First-principles data

DFT-r2SCAN predicts that an O atom (bonded to 1 In and 2 Zn; 3.96 Å from the defect) at an O vacancy (charge 0; the missing O was bonded to 1 In, 1 Ga and 1 Zn; nearest metals Ga at 1.6 Å, Zn at 1.7 Å, In at 2.3 Å, In at 3.0 Å and Zn at 3.1 Å) in amorphous oxide with a metal composition of In:Ga:Zn = 4:2:3 (remark: such values missed their lab check; a learned potential made the glass) has a quadrupole coupling C_Q of ¹⁷O of -3.24 MHz and a field-gradient asymmetry η of 0.87. DFT-r2SCAN predicts that an O atom (bonded to 1 In and 2 Ga; 3.51 Å from the defect) at an O vacancy (charge 0; the missing O was bonded to 3 In and 1 Ga; nearest metals Ga at 1.8 Å, In at 1.8 Å, In at 2.2 Å, In at 2.5 Å and Ga at 3.3 Å) in a-InGaO (In:Ga = 1:1) (remark: such values missed their lab check; a learned potential made the glass) has a quadrupole coupling C_Q of ¹⁷O of 5.62 MHz and a field-gradient asymmetry η of 0.05. LAK on r²SCAN geometries predicts that an O atom (neighbours Zn at 2.05 Å (which has 5 O), In at 2.12 Å (5 O), In at 2.18 Å (5 O), In at 2.27 Å (5 O); 2.72 Å from the defect) at an O vacancy holding one H (charge +1; as H on metal; the missing O was bonded to 3 In and 1 Zn; nearest metals In at 2.1 Å, In at 2.3 Å, In at 2.4 Å, Zn at 2.4 Å and Zn at 3.0 Å) in amorphous InGaZnO4 (remark: such values missed their lab check; a learned potential made the glass) has a quadrupole coupling C_Q of ¹⁷O of 1.39 MHz and a field-gradient asymmetry η of 0.77. HSE06 on r²SCAN geometries predicts that an O atom (bonded to 3 Ga at 1.85 to 1.96 Å) in amorphous In-Ga oxide (In:Ga = 1:2) (defect-free, quenched sample 1) (remark: such values missed their lab check; a learned potential made the glass) has a quadrupole coupling C_Q of ¹⁷O of 4.11 MHz. LAK on r²SCAN geometries gives an O atom (bonded to 1 Ga and 3 Zn at 1.86 to 2.09 Å) in amorphous oxide with a metal composition of In:Ga:Zn = 5:1:6 (defect-free, melt-quenched sample 1) (remark: such values missed their lab check; a learned potential made the glass) a quadrupole coupling C_Q of ¹⁷O of -2.31 MHz. HSE06 on r²SCAN geometries predicts that an O atom (bonded to 3 In and 1 Ga; 3.61 Å from the defect) at an O vacancy holding one H (charge -1; as H on metal; the missing O was bonded to 3 In; nearest metals In at 1.8 Å, In at 1.9 Å, In at 2.1 Å, Ga at 3.5 Å and In at 3.7 Å) in amorphous oxide with a metal composition of In:Ga:Zn = 3:1:1 (remark: such values missed their lab check; a learned potential made the glass; it may ionize in a larger cell; metals trap two of the electrons, and in HSE06 such forms are almost never as stable as charge +1) has a quadrupole coupling C_Q of ¹⁷O of 1.95 MHz. HSE06 on r²SCAN geometries predicts that an O atom (bonded to 4 Zn; to 3 Zn without the defect; 3.12 Å from the defect) at an O vacancy holding two H (charge +2; as one H on metal and a hydroxyl; the missing O was bonded to 4 Zn; nearest metals Zn at 2.0 Å, Zn at 2.3 Å, Zn at 2.3 Å, Zn at 2.3 Å and Zn at 3.5 Å) in amorphous oxide with a metal composition of In:Ga:Zn = 1:1:4 (remark: such values missed their lab check; a learned potential made the glass) has a quadrupole coupling C_Q of ¹⁷O of -4.05 MHz. DFT-r2SCAN gives an O atom (bonded to 3 In; to 4 In without the defect; 2.38 Å from the defect) at an O vacancy holding two H (charge +2; as one H on metal and a hydroxyl; the missing O was bonded to 3 In; nearest metals In at 1.9 Å, In at 2.1 Å, In at 2.3 Å, In at 3.1 Å and Ga at 3.3 Å) in amorphous In-Ga-Zn oxide (In:Ga:Zn = 2:1:1) (remark: such values missed their lab check; a learned potential made the glass) a quadrupole coupling C_Q of ¹⁷O of 5.35 MHz and a field-gradient asymmetry η of 0.24. HSE06 on r²SCAN geometries predicts that an O atom (bonded to 3 In at 2.12 to 2.19 Å) in amorphous In2O3 (defect-free, melt-quenched sample 1) (remark: such values missed their lab check; a learned potential made the glass) has a quadrupole coupling C_Q of ¹⁷O of 4.61 MHz. HSE06 on r²SCAN geometries gives an O atom (bonded to 1 In and 2 Ga at 1.82 to 2.12 Å) in amorphous oxide with a metal composition of In:Ga:Zn = 1:3:2 (defect-free, melt-quenched sample 1) (remark: such values missed their lab check; a learned potential made the glass) a quadrupole coupling C_Q of ¹⁷O of 4.58 MHz. LAK on r²SCAN geometries predicts that an O atom (bonded to 2 In and 1 Ga at 1.80 to 2.10 Å) in a-InGaO (In:Ga = 3:1) (defect-free, melt-quenched sample 2) (remark: such values missed their lab check; a learned potential made the glass) has a quadrupole coupling C_Q of ¹⁷O of 4.59 MHz. LAK on r²SCAN geometries gives an O atom (bonded to 3 In and 1 Zn; 3.43 Å from the defect) at interstitial H (charge -1; as H on metal; nearest metals In at 1.9 Å, In at 2.0 Å, Zn at 3.1 Å, Zn at 3.3 Å and Zn at 3.5 Å) in amorphous oxide with a metal composition of In:Ga:Zn = 2:1:2 (remark: such values missed their lab check; a learned potential made the glass; usually not the lowest form at this charge; includes a lasting rearrangement of the glass) a quadrupole coupling C_Q of ¹⁷O of -2.45 MHz. DFT-r2SCAN predicts that an O atom (bonded to 3 Ga; 2.94 Å from the defect) at an O vacancy holding one H (charge -1; as H on metal; the missing O was bonded to 3 Ga; nearest metals Ga at 1.4 Å, Zn at 2.0 Å, Ga at 2.3 Å, Zn at 3.0 Å and Ga at 3.2 Å) in amorphous oxide with a metal composition of In:Ga:Zn = 1:2:1 (remark: such values missed their lab check; a learned potential made the glass; metals trap two of the electrons, and in HSE06 such forms are almost never as stable as charge +1) has a quadrupole coupling C_Q of ¹⁷O of 5.49 MHz and a field-gradient asymmetry η of 0.55. HSE06 on r²SCAN geometries gives an O atom (bonded to 1 Ga and 2 Zn; 2.80 Å from the defect) at an O vacancy holding two H (charge 0; as two H on metals; the missing O was bonded to 1 Ga and 3 Zn; nearest metals Ga at 1.9 Å, Zn at 2.0 Å, Zn at 2.0 Å, Zn at 2.3 Å and Ga at 3.4 Å) in amorphous oxide with a metal composition of In:Ga:Zn = 1:3:6 (remark: such values missed their lab check; a learned potential made the glass; the sign means little, as η is near 1) a quadrupole coupling C_Q of ¹⁷O of 4.37 MHz. r²SCAN with semicore states gives an O atom (bonded to 3 In and 1 Ga at 1.93 to 2.29 Å) (the higher in coupling of 2 such) in a-InGaO (In:Ga = 2:1) (defect-free, melt-quenched sample 2) (remark: such values missed their lab check; a learned potential made the glass) a quadrupole coupling C_Q of ¹⁷O of 1.89 MHz. HSE06 on r²SCAN geometries gives an O atom (bonded to 2 In, 1 Ga and 1 Zn; 2.88 Å from the defect) at interstitial H (charge -1; as a hydroxyl; nearest metals Ga at 2.4 Å, In at 2.6 Å, Ga at 2.6 Å, In at 3.0 Å and Zn at 3.1 Å) in amorphous In-Ga-Zn oxide (In:Ga:Zn = 2:3:1) (remark: such values missed their lab check; a learned potential made the glass; metals trap two of the electrons, and in HSE06 such forms are almost never as stable as charge +1) a quadrupole coupling C_Q of ¹⁷O of 2.26 MHz. LAK on r²SCAN geometries gives an O atom (bonded to 3 In and 1 Ga; 3.74 Å from the defect) at interstitial H (charge -1; as a hydroxyl; nearest metals In at 2.3 Å, In at 2.4 Å, In at 2.4 Å, In at 2.8 Å and In at 2.9 Å) in amorphous oxide with a metal composition of In:Ga:Zn = 3:1:2 (remark: such values missed their lab check; a learned potential made the glass; it may ionize in a larger cell; metals trap two of the electrons, and in HSE06 such forms are almost never as stable as charge +1) a quadrupole coupling C_Q of ¹⁷O of -2.83 MHz. LAK on r²SCAN geometries gives an O atom (bonded to 4 In; 3.98 Å from the defect) at interstitial H (charge -1; as H on metal; nearest metals In at 1.9 Å, In at 2.2 Å, In at 2.5 Å, In at 3.4 Å and In at 3.6 Å) in amorphous oxide with a metal composition of In:Ga:Zn = 10:1:1 (remark: such values missed their lab check; a learned potential made the glass; usually not the lowest form at this charge; includes a lasting rearrangement of the glass) a quadrupole coupling C_Q of ¹⁷O of -3.03 MHz. HSE06 on r²SCAN geometries predicts that an O atom (bonded to 1 In and 3 Zn at 1.90 to 2.07 Å) in amorphous oxide with a metal composition of In:Ga:Zn = 1:1:2 (defect-free, melt-quenched sample 4) (remark: such values missed their lab check; a learned potential made the glass) has a quadrupole coupling C_Q of ¹⁷O of -3.72 MHz. HSE06 on r²SCAN geometries predicts that an O atom (bonded to 1 In, 1 Ga and 1 Zn; 3.06 Å from the defect) at interstitial H (charge -1; as H on metal; nearest metals In at 1.7 Å, Ga at 2.5 Å, Ga at 2.6 Å, Zn at 3.2 Å and Ga at 3.3 Å) in amorphous oxide with a metal composition of In:Ga:Zn = 2:2:1 (remark: such values missed their lab check; a learned potential made the glass; usually not the lowest form at this charge; includes a lasting rearrangement of the glass; the sign means little, as η is near 1) has a quadrupole coupling C_Q of ¹⁷O of -3.49 MHz. DFT-r2SCAN predicts that an O atom (bonded to 3 Ga at 1.88 to 1.91 Å) in amorphous Ga2O3 (defect-free, quenched sample 4) (remark: such values missed their lab check; a learned potential made the glass) has a quadrupole coupling C_Q of ¹⁷O of 6.02 MHz and a field-gradient asymmetry η of 0.38. HSE06 on r²SCAN geometries predicts that an O atom (bonded to 1 In and 3 Ga at 1.92 to 2.52 Å) in amorphous oxide with a metal composition of In:Ga:Zn = 1:4:1 (defect-free, melt-quenched sample 1) (remark: such values missed their lab check; a learned potential made the glass) has a quadrupole coupling C_Q of ¹⁷O of 2.33 MHz. HSE06 on r²SCAN geometries predicts that an O atom (bonded to 2 In and 2 Zn at 1.97 to 2.16 Å) in amorphous In-Zn oxide (In:Zn = 1:1) (defect-free, quenched sample 3) (remark: such values missed their lab check; a learned potential made the glass) has a quadrupole coupling C_Q of ¹⁷O of -3.40 MHz.